## Ga2AlN3 in Immm, (010) surface, 8.3 Å film
LAK results
EA: 2.97 eV